Calculated properties

amorphous Na2Si2O5, reaction Na-O + NH3 → Na-NH2 + H-O of one molecule with one Na-O bond, at one 2.24 Å bond picked as typical, with the attacked Na bonded to 5 O, and the leaving O to 1 Si and 3 Na at angles of 86°, 116° and 120° to the bond, at the transition state by r2SCAN+rVV10 (remark: a learned potential made the glass; other bonds change too; the attacked bond doesn't fully break; a higher saddle may lie on the way) -> Bader atomic charge Q of the attacked sodium centre 0.85 e, net Bader charge on the departing O -1.52 e, Bader effective charge of the N atom originating from the molecule -1.47 e, transferred-H Bader charge 0.66 e